Compound & Space group & Case & Theory & Result \\
\hline
Ca3UO4(CO3)2 & C2/c & - & HSE06 hybrid DFT & theoretical band gap 3.77 eV \\
W$_{27}$C$_{26}$O & P$\bar{6}$m2 & non-spin-polarized & r2SCAN meta-GGA & volume 10.4 Å³ per atom \\
YBe$_2$B$_{13}$ & C2/m & - & r2SCAN+rVV10 & shear modulus 178 GPa; Young's modulus 409 GPa \\
LaAl(BO$_3$)$_2$ & R$\bar{3}$ & (10$\bar{1}$4) face & r2SCAN meta-GGA & surface energy 0.73 J/m² \\